compound  space group  case  method  remark  result
B3 aluminium phosphide  -  Ge-on-P substitution, -1 charge state, 1 × 10²⁰ defects per cm³, at 300 K within the relaxation time approximation, excluding scattering by free carriers  r²SCAN + T-matrix and Boltzmann transport  this method missed its lab check on dopants that give free carriers; the defect's scattering is probably a little low  frequency below which phonons carry 50% of the heat 2.5 THz; phonon mean free path at 50% cumulative thermal conductivity 140 nm
gas-phase reaction Pb(NEtMe)2 → Pb(NHMe)(NEtMe) + C2H4  -  -  ωB97M(2)//PBE0-D3(BJ)  not checked against measurements  enthalpy change of the reaction at 298 K 76.5 kJ/mol
wz-AlN with B on 25% of all cation sites, ordered into alternate cation layers along c  -  no applied stress or strain, modeled with an Al<sub>36</sub>B<sub>12</sub>N<sub>48</sub> cell  HSE06 hybrid DFT  the same calculation in r2SCAN+rVV10 missed its lab check  piezoelectric coupling coefficient k<sub>t</sub>^2 6.3 %
scandium-doped HfO<sub>2</sub> in the polar Pca2_1 phase, Sc on 6.25% of cation sites with compensating V_O on 1.56% of O sites  -  film orientation (111), 0% biaxial strain, Hf<sub>30</sub>Sc<sub>2</sub>O<sub>63</sub> simulation cell, one quasi-random structure  r²SCAN+rVV10  -  mean q<sub>B</sub>(Sc) 2.12 e; mean q<sub>B</sub>(Hf) 2.73 e; mean q<sub>B</sub>(O) -1.37 e
cubic copper  #225  freestanding [111]-oriented nanowire, 0.48 nm in diameter,, 10 atoms per unit cell  PBEsol on rescaled r²SCAN geometries  this method missed its lab check on elements' work functions; partly reconstructed from the ideal cut; may not be converged in k-points  workfunction ϕ 4.37 eV
gaseous SnCl2(thf)⁻  -  doublet, in loosely held pieces, anion of: dichloro(tetrahydrofuran)tin  ωB97X-D3(BJ)  -  Sn partial atomic charge (Hirshfeld) -0.10 e; minimum Hirshfeld atomic charge q(Cl) -0.38 e; most positive chlorine Hirshfeld atomic charge -0.36 e; Hirshfeld N<sub>α</sub> − N<sub>β</sub> for the Sn atom 0.86; per-atom Cl Hirshfeld spin population 0.05
bare (0001) face of ruthenium  -  reaction MoCl5 → MoCl4* + Cl* at a full inhibitor layer of butanethiol (bound by BuSH → C4H9S* + ½ H2; 5.7 per nm²), 1.57 nm² of surface per supercell  r²SCAN+rVV10  not checked against measurements; the inhibitors move aside, over an unknown barrier  energy of the adsorbed products relative to the separated reactants -1.82 eV
OH/NH-covered β-Si<sub>3</sub>N<sub>4</sub>(0001), with 6.0 OH nm⁻² and 6.0 NH nm⁻²  -  reaction O-H* + Ru(tmm)(CO)3 → O-Ru(CO)3(tmm·H)* (Ru(tmm)(CO)3 = tricarbonyl(trimethylenemethane)ruthenium), 1.50 nm² of surface per supercell  r²SCAN+rVV10  the slab has a lower form  H–C separation at the saddle point for the bond that forms 1.27 angstrom; Ru–O separation at the saddle point for the bond that forms 3.11 angstrom; O–H separation at the saddle point for the bond that breaks 1.52 angstrom; lower bound on the imaginary frequency of the transition state 490 cm⁻¹; ΔZPE‡ relative to the separated reactants -0.10 eV
B-Nb2O5  C2/c  interstitial H  DD-RSH-CAM  a lower state may be missing; not checked against measurements  emission bandwidth at 300 K for hole capture by a center of charge 0 0.70 eV
layered hexagonal (held flat) AlN with In on 8.33% of the cation sites  -  stress-free, one quasi-random Al44In4N48 cell  DFT-LDA  not checked against measurements  unit-cell dimension a 3.309 angstrom; unit-cell parameter c 4.198 angstrom
Al in place of one Ta atom 4.0 Å below the Al-terminated Al3Ta(110) surface  -  -  r²SCAN+rVV10 on rescaled rev-vdW-DF2 geometries  the same calculation in rev-vdW-DF2 missed its lab check on pure metals  E<sub>f</sub>(Al_Ta) with respect to solid Al and Ta 2.29 eV
the gas-phase dissociative ionization e⁻ + Ta(NEt)I3 → Ta(NEt)I2 + I⁺ + 2 e⁻  -  -  ωB97M-V//ωB97X-D3(BJ)  not checked against measurements; includes a large, rough spin-orbit shift  0 K thermochemical threshold energy 13.65 eV
Al(N(CH3)2)2Cl on the Al termination of RuAl(100)  -  -  RPBE//rev-vdW-DF2  the same calculation in rev-vdW-DF2 missed its lab check on binding energies  harmonic ΔG<sub>ads</sub> at 200 °C, 10 Pa 0.03 eV; harmonic ΔG<sub>ads</sub> at 300 °C, 10 Pa 0.36 eV; harmonic ΔG<sub>ads</sub> at 400 °C, 10 Pa 0.69 eV
MoOF<sub>3</sub> adsorbate on Mo(110)  -  -  detailed balance with unit sticking on rev-vdW-DF2  this method missed its lab check on binding energies  lg(k<sub>des</sub>/s⁻¹) at T = 200 °C -25.0; lg(k<sub>des</sub>/s⁻¹) at T = 300 °C -17.3; lg(k<sub>des</sub>/s⁻¹) at T = 400 °C -11.9
heterogeneous reaction MoO<sub>2</sub>Cl<sub>2</sub>(gas) + 4 SiHCl<sub>3</sub>(gas) + 3 H<sub>2</sub>(gas) → MoSi<sub>2</sub>(solid) + 2 SiCl<sub>3</sub>OH(gas) + 8 HCl(gas)  -  -  CCSD(T) with measured sublimation enthalpies and rev-vdW-DF2's formation energy of the solid  -  reaction enthalpy ΔH at T = 298 K 0.15 eV
alpha-aluminum oxide  #167  Si at an interstitial site, defects of charge +4 at 1×10²⁰ cm⁻³, no scattering by free electrons or holes, mean over crystal directions  PBEsol (partly with r²SCAN force constants) + T-matrix and Boltzmann transport  the same calculation in r2SCAN missed its lab check on dopants that give free carriers; the defect's scattering is probably a little low  lattice thermal conductivity reduction at 300 K 28 %; 300 K thermal resistivity rise due to defects 11 m K/kW
anatase TiO<sub>2</sub> co-doped with 1 Sc and 1 Ta on Ti sites per 8 formula units  -  most stable of the configurations tested, unstressed P-42m structure, axes as in ideal anatase with a ≤ b  DFT-LDA  the same calculation in r2SCAN+rVV10 missed its lab check  polar soft-mode frequency ω<sub>SM</sub> along a 100 cm⁻¹; b-axis soft-mode frequency 100 cm⁻¹; c-axis soft-mode frequency 355 cm⁻¹; fractional soft-mode contribution to ε<sub>ion</sub> along a 0.32; proportion of the ionic dielectric response along b arising from the soft phonon 0.32; relative weight of the soft mode in the phonon part of the permittivity (E ∥ c) 0.36
additional C atom in a-W<sub>2</sub>N  -  mean over cells, at the highest saddle of the easiest endless path  r2SCAN meta-GGA  a learned potential made the glass  distance from C to the nearest host atom 1.98 Å; coordination number of C 4.3
AlN in the flat-layer P6_3/mmc-type hexagonal structure (planarity imposed), 16.7% of cation sites occupied by B  -  epitaxially strained to the (0001) plane of the wurtzite phase at -2% biaxial strain, single Al<sub>40</sub>B<sub>8</sub>N<sub>48</sub> SQS  DFT-LDA  not checked against measurements  energy relative to the wurtzite film 453.5 meV per formula unit
amorphous InGaZnO<sub>4</sub> with a surface OH density of 6.9 nm⁻²  -  C atom (in C6H18HfN3; bonded to 3 H and N; C-N 1.47 Å) of the adsorbed product of the step O-H* + Hf(NMe2)4 → O-Hf(NMe2)3* + HNMe2, coverage = 0.86/nm2  HSE06 ΔSCF on r²SCAN+rVV10 geometries  not checked against measurements; one small patch, and a learned potential made the glass; the surface is metastable, as it has a lower form; the product may have lower forms  C 1s XPS peak shift in binding energy, with C bonded to 3 H and one N in vapor-phase Hf(NMe2)4 set to zero -0.14 eV
OH-terminated amorphous SiO<sub>2</sub> (4.1 OH nm⁻²)  -  reaction [C2H3O2]* + HfCp2Me2 → Me* + [C2H3O2]Hf(C5H5)2Me (HfCp2Me2 = bis(cyclopentadienyl)dimethylhafnium) at a full inhibitor layer of acetic acid (bound by AcOH + OH* → C2H3O2* + H2O; 3.4 per nm²), 1.45 nm² of surface per supercell  HSE06-D3(BJ)//r²SCAN+rVV10  not checked against measurements; a higher saddle may lie on the way; an unconfirmed saddle; one patch of a glass that a learned potential made; the slab has a lower form  E<sub>TS</sub> relative to the separated reactants 0.28 eV; barrier height measured from the adsorbed state 1.08 eV
tetragonal copper dialuminide  #140  N interstitial migration, N at the maximum of the energy profile for [001] diffusion, neighboring 5 Al  r2SCAN meta-GGA  -  net Bader charge of nitrogen -2.42 e; N Bader volume 15.3 Å^3
an interstitial O2 molecule in amorphous Ga-Zn oxide (Ga:Zn = 1:5)  -  at a site beside a void where it rests at charge 0 as a triplet O2 molecule, with O bonded to Zn at 2.40 Å, and O bonded to no metal  r2SCAN meta-GGA  a learned potential made the glass; not checked against measurements, and a related check on crystals missed; one site in one model  E<sub>c</sub> − ε(2-/0) 0.62 eV; E<sub>c</sub> − ε(1-/0) 0.78 eV; E<sub>c</sub> − ε(2-/1-) 0.47 eV
an O vacancy with added NH near the interface of amorphous HfO2 on amorphous InGa3Zn2O8  -  0.7 Å into the amorphous InGa3Zn2O8 from interface 1  r2SCAN meta-GGA  one site in one model; includes a wider rearrangement of the stack; the passivant doesn't stay bonded at the defect; not checked against measurements  free-radical NH binding energy (positive for binding), total charge +1 unchanged 3.44 eV